Computed values

| Formula | Symmetry | Case | Theory | Remark | Result |
|---|---|---|---|---|---|
| Hf3SSe5 | No. 156 | neutral vacant S site, supercell size: 36 atoms, reference: pure elements | PET-OMat-S+D3(BJ) (machine-learned potential) | - | formation energy 4.20 eV |
| ZrGeO4 | I41/a | (001) surface, 8.0 Å film | DFT-PBE | - | surface energy 0.84 J/m2 |
| Al2TeSe | - | two-dimensional crystal | HSE06@PBE | doubtful | electron affinity 3.26 eV |
| gallium aluminum antimonide (Ga2AlSb3) | No. 20 | (110) slab, 5.8 Å slab | HSE06@PBE | - | computed smallest direct gap 0.934 eV |
| In5AlN6 | P3m1 | neutral N vacancy (site 5 of 6), 36-atom cell, from the pure elements | PET-OMat-S (machine-learned potential) | - | formation energy 1.00 eV |
| TiSiO4 | Cmmm | - | rigid-ion Morse (force field) | without LO-TO splitting | highest zone-center phonon frequency 953 cm-1 |
| lithium vanadium oxyfluoride (Li2VO2F) | - | (100) slab, thickness ≈ 9 Å, indices referred to the ordered cell | HSEsol | - | computed band gap 0.00 eV |
| intermetallic AlIr | No. 166 | neutral interstitial H, Al-rich limit, 32-atom supercell | LAK | doubtful: it includes the strain energy of another functional's geometry | formation energy 0.98 eV |